- IrSi$_{3}$As$_{3}$ in Cm: r2SCAN formation enthalpy -0.35 eV/atom
- WOsGe in F$\bar{4}$3m: PBE calculated band gap E$_{g}$ 0.00 eV